DFT results

Q: What does r2SCAN+rVV10 give for a free-standing 2D crystal of ZrSiTe (space group P4/nmm, No. 129) (1 monolayer) (remark: doubtful)?
A: The work function Φ is 4.89 eV.

Task: estimate the DFT (PBE) result for the (110) surface of CrB-type YGe (space group Cmcm, No. 63) (t_film = 12.0 Å).
Answer: work function Φ 2.48 eV

Task: estimate the DFT (r2SCAN) result for a neutral missing S atom (3-fold site) in a sheet of NiGa2S4 (calculated in a cell of 28 atoms) (remark: doubtful).
Answer: work function Φ 5.17 eV

Task: estimate the DFT (PBE) result for the (001) surface of orthorhombic Co2P (t_film = 9.8 Å).
Answer: work function Φ 4.69 eV

Q: What does DFT (PBEsol) give for the (100) surface of TiSi (space group Cmmm, No. 65) (t_film = 9.0 Å)?
A: The work function Φ is 3.93 eV.

Q: What does revPBE give for a (001) film of Ag (about 12 Å thick, with Au for the outermost Ag)?
A: The work function Φ is 4.86 eV.

Q: What does DFT (r2SCAN) give for the (11-20) surface of CuAl (space group R-3m) (8.2 Å film)?
A: The work function Φ is 4.57 eV.

Task: estimate the vdW-DF-cx result for a slab model of the (110) surface of BP (approximately 10 Å thick, with Sb on the outermost P sites).
Answer: work function Φ 3.97 eV

Task: estimate the DFT (PBEsol) result for the (100) surface of Pt2Si (space group I4/mmm, No. 139) (t_film = 3.9 Å).
Answer: work function Φ 5.45 eV
As measured, Pt2Si (I4/mmm) has a work function of 5.6 eV.

Q: What does vdW-DF give for the (11-20) surface of Sc2CuGeN4 (space group P-6m2) (8.5 Å film)?
A: The work function Φ is 3.76 eV.

Task: estimate the DFT (PBEsol) result for the (001) surface of Ti2NbN3 (space group I4/mmm, No. 139) (t_film = 19.2 Å) (remark: doubtful).
Answer: work function Φ 3.23 eV

Q: What does DFT (PBE) give for a slab model of the (0001) surface of Fe3Co2 (slab thickness ca. 8 Å, Miller indices {111} in the underlying cubic lattice, Pd substitution at the outermost Co positions)?
A: The work function Φ is 4.41 eV.

Q: What does DFT (PBEsol) give for the (11-20) surface of MnNiTe2 (space group R-3m, No. 166) (t_film = 5.7 Å)?
A: The work function Φ is 4.26 eV.

Task: estimate the DFT (PBE) result for the (100) surface of WGe2 (space group I4/mmm, No. 139) (t_film = 5.0 Å).
Answer: work function Φ 4.69 eV

Q: What does optB88-vdW give for the (100) surface of SnSi2CGe2 (space group Imm2, No. 44) (t_film = 7.2 Å)?
A: The work function Φ is 4.79 eV.

Q: What does r2SCAN+D3(BJ) give for the (100) surface of tetragonal ZrAl3 (t_film = 4.0 Å)?
A: The work function Φ is 3.98 eV.
Experiment gives ZrAl3 (phase not stated) a work function of 3.31 eV (1400 K, approximate).

Q: What does DFT (r2SCAN) give for a free-standing 2D crystal of MoReSe4 (space group Cm, No. 8) (2-layer slab)?
A: The work function Φ is 4.33 eV.

Task: estimate the DFT (PBEsol) result for a (111) film of CaCd3 (about 13 Å thick, with Bi for the outermost Ca).
Answer: work function Φ 3.89 eV

Q: What does DFT (PBE) give for the (111) surface of Cu (space group Fm-3m) (16.8 Å film)?
A: The work function Φ is 4.75 eV.
Measurements on the (111) surface of Cu (Fm-3m) find a work function of 4.94 eV (fcc, single crystal, (111) face, photoemission).

Task: estimate the DFT (PBE) result for the (110) surface of HfTaC2 (space group P4/mmm) (11.3 Å film).
Answer: work function Φ 3.39 eV

Task: estimate the PBE+D3(BJ) result for a (11-20) film of CdSnSb2 (about 7 Å thick (on the ordered crystal's own axes), with As for the outermost Sb).
Answer: work function Φ 4.76 eV

Q: What does DFT (LDA) give for the (101) surface of ZrGeSb (space group P4/nmm, No. 129) (t_film = 10.4 Å)?
A: The work function Φ is 4.84 eV.

Task: estimate the r2SCAN+SOC result for the (100) surface of ThCr2Si2-type LaPd2As2 (t_film = 8.5 Å).
Answer: work function Φ 3.88 eV

Q: What does DFT (PBEsol) give for the (001) surface of RhSn (space group P213) (5.1 Å film)?
A: The work function Φ is 4.45 eV.

Q: What does DFT (PBEsol) give for the (001) surface of MnTe2 (space group Pa-3, No. 205) (t_film = 6.3 Å)?
A: The work function Φ is 4.39 eV.

Task: estimate the rVV10 result for a free-standing 2D crystal of B2CTe (space group R3m, No. 160) (1 monolayer) (remark: doubtful).
Answer: work function Φ 4.07 eV

Q: What does DFT (LDA) give for the (010) surface of FeCoNi (space group Imm2, No. 44) (t_film = 7.0 Å)?
A: The work function Φ is 5.06 eV.

Q: What does DFT (LDA) give for the (11-20) surface of CoRu (space group R-3m, No. 166) (t_film = 5.2 Å)?
A: The work function Φ is 4.55 eV.

Q: What does DFT (PBEsol) give for the (111) surface of L12 MnPt3 (space group Pm-3m, No. 221) (t_film = 6.8 Å)?
A: The work function Φ is 5.31 eV.

Task: estimate the vdW-DF2 result for the (11-20) surface of LiNiO6I (space group P312, No. 149) (t_film = 7.5 Å).
Answer: work function Φ 7.27 eV

Q: What does optB86b-vdW give for a free-standing 2D crystal of AlVSe4 (space group P2/m, No. 10) (2-layer slab)?
A: The work function Φ is 5.75 eV.

Task: estimate the DFT (r2SCAN) result for a (11-20) film of Ce2NAs (about 8 Å thick (on the ordered crystal's own axes), with La for the outermost Ce) (remark: doubtful).
Answer: work function Φ 2.29 eV